Al3 As1 In4 P6 (Cm) by DFT-r2SCAN -> calculated density 4.013 g/cm^3, average nearest-neighbor distance 2.426 angstrom, a 13.45 angstrom, b lattice parameter 4.063 angstrom, c-axis length 12.20 angstrom, conventional-cell β 95.85 degrees
Br1 Cl1 Sb2 Se2 (Pm) by HSE03 -> calculated energy band gap 1.33 eV
AuCrO2 (P63/mmc) by MACE-MPA-0 (machine-learned potential) (remark: not the ground state) -> volume 12.7 Å^3/atom
C5 Mo2 Si3 (R3m), (0001) biaxial strain, ε = +1% by DFT-PBEsol -> density of states N(E) averaged over approximately EF ± 0.2 eV 0.360 states/eV per atom, strain energy Es 3.099 meV atom⁻¹, half-trace of the in-plane stress tensor (compression negative) 4.252 GPa
Al3P2As (P-4m2) by DD-RSH-CAM -> calculated Eg^dir 2.207 eV
Cs4Cd2Se3S (Cm) by DFT-PBEsol -> volume 36.5 Å^3/atom
BaIn2TeSe3 (C2) by DFT-r2SCAN -> a 6.860 angstrom, b lattice parameter 11.73 angstrom, c-axis length 6.643 angstrom, calculated density 5.158 g/cm^3, average nearest-neighbor distance 2.758 angstrom, conventional-cell β 118.2 degrees
Cl1 F1 H4 Rb2 Zn2 (I4/mmm) by PET-MAD-S 1.6 (machine-learned potential) -> bulk modulus K 46 GPa
C5 Ge1 Si6 (P31m) by DFT-PBEsol -> lowest optical-branch frequency at the BZ center (negative for an imaginary mode) 176.6 cm^-1
Mg6Tl2N (Fm-3m) by DFT-HSE06 -> volume 19.5 Å^3/atom
ZnVN2 (R-3m), on the lattice of MgVN2 by DFT-PBEsol -> resistivity–mean free path product in the basal plane 6.364 10⁻¹⁶ Ω m², ρλ along the c-axis 60.57 10⁻¹⁶ Ω m²
Co1 Fe3 Ni2 (C2/m) by PBEsol+DMFT -> largest long-lived d-shell local moment in the paramagnetic state 1.966 Bohr magnetons, largest instantaneous d-shell magnetic moment 2.445 Bohr magnetons
Al5 As1 P4 (Imm2), under 2 GPa pressure by DFT-r2SCAN -> longest Al–neighbour distance in the first coordination sphere 2.428 angstrom, relative change in volume ΔV/V0 -2.150 %
Mo5 Ta1 V2 (I4/mmm) by PET-OMAD-S (machine-learned potential) (remark: without LO-TO splitting) -> highest Γ-point phonon frequency 297 cm^-1
Ca1 K2 Mg1 P2 (P-4m2) by GW (G0W0 from HSE06) -> calculated energy band gap 2.56 eV
Sc3AgGa5 (P-62m) by DFT-r2SCAN -> calculated energy band gap 0.00 eV
Al1 Lu1 O1 Y2 (P4/mmm), under 15 GPa pressure by DFT-HSE06 -> volume 18.0 Å^3/atom
Cd1 F6 Rb1 Sb1 (P312) by DFT-r2SCAN (remark: doubtful) -> hole effective mass (harmonic mean over directions) 5.713 m₀
Au3 Bi1 In1 Sn1 (R3), under +1.8% shear between [11-20] and [1-100] by DFT-PBEsol -> lowest optical-branch frequency at the BZ center (negative for an imaginary mode) 33.17 cm^-1
Cr3Si-type V3Pt by MS-PBEl -> density of states N(E) averaged over approximately EF ± 0.2 eV 1.349 states/eV per atom
Mo1 P4 Ta2 W1 (P3m1) by DFT (LDA) -> density of states N(E) averaged over approximately EF ± 0.2 eV 0.431 states/eV per atom
La1 O5 Pd2 Y1 (Pm) by WC (remark: doubtful: it includes the strain energy of another functional's geometry) -> formation energy referenced to the P42/m phases of La2Pd2O5 and Y2Pd2O5 8.381 meV atom⁻¹
Nb5VIn2 (I4/mmm) by MACE-MPA-0 (machine-learned potential) -> formation enthalpy 0.01 eV per atom
CaRhZn (Imma) by DFT-HSE06 -> calculated energy band gap 0.00 eV